First-principles data

formula & space group & system & method & remark & result \\
\hline
Mn2Cr3WB8 & C2 & - & GGA-PBEsol & - & enthalpy of formation -0.4 eV atom⁻¹ \\
Co3B2O6 kotoite & - & substitutional Al impurity at the Co site (Al_Co) (site 1 of 2), site fraction 1/12 & r²SCAN & not the ground state & total magnetization of the cell 32 Bohr magnetons; largest single-site spin moment (m_max) 2.624 Bohr magnetons \\
ZrTeHI & - & two-dimensional structure & GGA-PBEsol & doubtful & VBM depth below vacuum 4.3 eV \\
In3Al2As4Sb & Imm2 & - & HSE & - & enthalpy of formation -0.4 eV atom⁻¹ \\